First-principles data

Calculations on neutral V(Pb) (next to 4 Si) in tetragonal Pb3Si2C (space group I-4m2) (30-atom cell, from the pure elements) with MACE-MPA-0 (machine-learned potential) yield a formation energy of 0.5 eV.
Calculations on neutral Hf(Al) (site 2 of 4) in rhombohedral ZrHfAl4C5 (space group R3m) (33-atom cell, from the pure elements) with PET-OMAD-S (machine-learned potential) yield a formation energy of -0.3 eV.
With DFT-PBEsol, we obtain for neutral O(i) in hexagonal Ga2La (space group P6/mmm) (24-atom cell, Ga-rich) a formation energy of -3.8 eV.
Calculations on neutral V(Zr) (next to 3 C) in trigonal Al2Zr4CN (space group P-3m1) (32-atom cell, from the pure elements) with PET-OMAD-S (machine-learned potential) yield a formation energy of 5.4 eV.
With DFT (LDA), we obtain for neutral H(i) in trigonal AlSb (space group P3m1) (under +2.25% of biaxial strain in the (0001) plane, 36-atom cell, Sb-rich) (remark: doubtful) a formation energy of 1.1 eV.
With PET-OMAD-S (machine-learned potential), we obtain for neutral In(Sc) (site 2 of 3) in trigonal ordered In0.5Ga0.125Sc0.375N (space group P3m1) (48-atom cell, from the pure elements) a formation energy of 3.7 eV.
With PET-OMat-S (machine-learned potential), we obtain for neutral V(Sn) (next to 1 Ge and 3 Sn) in trigonal ordered Sn0.25Ge0.75 (space group P3m1) (36-atom cell, Sn-rich) a formation energy of 0.0 eV.
With DFT (LDA), we obtain for a neutral Si vacancy (site 8 of 9) in Si3C (space group P3m1) (36-atom cell, C-rich) (remark: doubtful: it includes the strain energy of another functional's geometry) a formation energy of 0.2 eV.
Calculations on a neutral Li interstitial in Ti2Si3C5 (space group P3m1) (30-atom cell, from the pure elements) with DFT-PBE (remark: doubtful: the cells may differ in a second way, such as a distortion that only some of them made, so their differences needn't come from the stated change) yield a formation energy of 1.1 eV.
Calculations on neutral V(Co) in B20 CoSi (space group P213) (32-atom cell, Si-rich) with DFT (LDA) (remark: doubtful: it includes the strain energy of another functional's geometry) yield a formation energy of 0.4 eV.
Calculations on neutral Pt(Se) (site 2 of 2) in trigonal ordered PtTe0.25S0.75Se (space group P3) (36-atom cell, from the pure elements) with DFT-PBEsol (remark: doubtful) yield a formation energy of 1.0 eV.
Calculations on a neutral Si vacancy in orthorhombic PtSi (space group Pnma) (32-atom cell, Pt-rich) with DFT (r2SCAN) yield a formation energy of -0.8 eV.
Calculations on neutral V(O) (site 2 of 2) in tetragonal ordered SrZr0.5Ti0.5O3 (space group I4/m) (40-atom cell, from the pure elements) with MACE-MPA-0+D3(BJ) (machine-learned potential) yield a formation energy of 5.6 eV.
Calculations on neutral V(S) in a sheet of MoSTe (under +1% of biaxial strain in its plane, 36-atom cell, from the pure elements) with PET-OMat-S (machine-learned potential) yield a formation energy of 3.2 eV.
With PBE+D3(BJ)-ATM+SOC, we obtain for neutral In(Ga) (site 1 of 3) in trigonal ordered In0.25Ga0.75Se0.25S0.75 (space group P3m1) (32-atom cell, from the pure elements) a formation energy of 0.3 eV.
With DFT (r2SCAN), we obtain for neutral Li(i) in tetragonal K5Te3 (space group I4/m) (32-atom cell, K-rich) (remark: doubtful: it includes the strain energy of another functional's geometry) a formation energy of -1.1 eV.
Calculations on a neutral Co-on-Al antisite (site 4 of 4) in CoAl7 (space group P-6m2) (32-atom cell, Al-rich) with DFT-PBEsol yield a formation energy of 0.0 eV.
Calculations on neutral Ni(Au) in rhombohedral AuNi (space group R-3m) (32-atom cell, Au-rich) with MACE-MPA-0 (machine-learned potential) yield a formation energy of -0.4 eV.
Calculations on neutral v(Si) (site 4 of 7) in monoclinic W4VGe3Si7 (space group Cm) (30-atom cell, from the pure elements) with DFT-PBEsol yield a formation energy of 3.0 eV.
Calculations on neutral V(Si) in low cristobalite (SiO2) (24-atom cell, O-rich) with SevenNet-l3i5 (machine-learned potential) yield a formation energy of 7.4 eV.
Calculations on a neutral Mo vacancy (site 1 of 4) in Mo4SSe7 (space group P3m1) (36-atom cell, from the pure elements) with PBE+D3(BJ) yield a formation energy of 5.4 eV.
Calculations on neutral V(Te) (site 2 of 4) in hexagonal ordered W0.25Mo0.75Te2 (space group P-6m2) (36-atom cell, from the pure elements) with PET-OMat-S (machine-learned potential) (remark: doubtful: it includes the strain energy of another functional's geometry) yield a formation energy of 2.1 eV.
With MACE-MPA-0+D3(BJ) (machine-learned potential), we obtain for neutral V(Sb) (next to 3 Se and 3 Te) in monoclinic BiSbSeTe2 (space group Cm) (30-atom cell, from the pure elements) a formation energy of 1.2 eV.
With MACE-MPA-0 (machine-learned potential), we obtain for neutral In(Ga) in a sheet of ordered In0.5Ga0.5Se (48-atom cell, from the pure elements) a formation energy of 0.0 eV.
With PBE+D4, we obtain for neutral Se(S) (next to 3 Cd and 1 Zn) in trigonal ordered Cd0.25Zn0.75S0.75Se0.25 (space group P3m1) (under +3% of biaxial strain in the (0001) plane (on the ordered crystal's own axes), 32-atom cell, from the pure elements) (remark: doubtful: it includes the strain energy of another functional's geometry) a formation energy of 0.6 eV.
With DFT-PBEsol, we obtain for a neutral Sc vacancy (site 2 of 3) in YSc3InN5 (space group Imm2) (30-atom cell, from the pure elements) a formation energy of 9.4 eV.
Calculations on a neutral Ag-on-Mg antisite (site 2 of 2) in Mg2Ag3In3 (space group P-6m2) (24-atom cell, from the pure elements) with DFT-PBEsol (remark: doubtful: it includes the strain energy of another functional's geometry) yield a formation energy of 0.5 eV.
Calculations on neutral V(As) in monoclinic Mg4Ca2AsN3 (space group Cm) (50-atom cell, from the pure elements) with MACE-MPA-0 (machine-learned potential) yield a formation energy of 2.1 eV.
With DFT-PBE, we obtain for neutral Si(Co) (site 1 of 2) in orthorhombic NiCo3Si8 (space group Cmmm) (24-atom cell, from the pure elements) a formation energy of 3.0 eV.
Calculations on neutral V(Co) in rhombohedral NiCoSi4 (space group R-3m) (24-atom cell, from the pure elements) with vdW-DF-cx (remark: doubtful: it includes the strain energy of another functional's geometry) yield a formation energy of 2.8 eV.
With DFT-PBEsol, we obtain for neutral V(Al) in monoclinic Al2Zr5C3 (space group C2/m) (30-atom cell, from the pure elements) a formation energy of 2.6 eV.
Calculations on neutral O(i) in tetragonal Bi2O2Se (space group I4/mmm) (25-atom cell, from the pure elements) with DFT-PBE yield a formation energy of -0.4 eV.